First-principles data

Bi2AlCrO6 [R3] (at 300 K) was studied in r2SCAN+U, where its frequency below which heat is carried (50%) equals 50 cm-1 and its frequency below which heat is carried (90%) equals 207 cm-1.